| Compound | Symmetry | Functional | Result |
|---|---|---|---|
| Cu₂CsI₃ | Cmcm | HSE | calculated energy band gap 3.2 eV |
| Ru₆Ti₅Sb | Immm | r²SCAN | incompressibility 230 GPa |
| sodium hexafluorochromate(III) (Na₃CrF₆) | P2₁/c | HSE | calculated energy band gap 6.0 eV |
| Pt₄PdCo₄ | I4/mmm | r²SCAN | Im ε_inter at ħω = 3 eV 11; Im ε_inter at ħω = 5 eV 5.6 |